We ran PBEsol ΔSCF on r2SCAN geometries on V_{In} in IGZO (P2/m) (Ga and Zn ordered in rows, charge -3, on the In site with 6 O at 2.15 to 2.21 Å, atom: In with 6 O at 2.06 to 2.32 Å, 3.2 Å from the defect) (remark: such values missed their lab check, which had only other elements) and found that its In 3d XPS chemical shift vs. the equivalent site in the defect-free crystal is -1.15 eV and its In 3d XPS chemical shift vs. the mean of all indium sites in the defect-free crystal is -1.17 eV.